Computed values

crystal	space group	method	theoretical band gap [eV]
HfAgPtZn	I-4m2, #119	DFT-PBEsol	0.00